DFT results

monoclinic tin tungsten molybdenum oxide (SnWMo2O8) (Cm); r²SCAN; shear modulus G: 118 GPa; E-modulus: 297 GPa